Calculated properties

compound  symmetry  case  theory  remark  ²⁹Si Fermi contact term [MHz]  ²⁹Si dipolar hyperfine coupling T (A∥ = a<sub>iso</sub> + 2T) [MHz]
diamond cubic Si  Fd-3m  interstitial Cr atom adjacent to a substitutional Ga atom, charge +1, spin 2, about Cs symmetry, nucleus: Si with 3 Si at 2.35 to 2.38 Å, 1 Ga at 2.53 Å and 1 Cr at 2.66 Å, 2.66 Å from the atom with the most spin, mean of 2 alike  DD-PBE0 on HSE06 geometries  the isotropic part lacks core polarization  6.09  2.17
4H-SiC  -  interstitial F atom adjacent to substitutional B on the Si site, 4H polytype, charge -1, spin 1/2, on the quasi-cubic site of Si, about C1 symmetry, nucleus: Si with 4 C at 1.83 to 1.91 Å, 1.83 Å from the atom with the most spin  DD-PBE0 on HSE06 geometries  this charge is never the stable one; the isotropic part lacks core polarization  -28.1  -0.96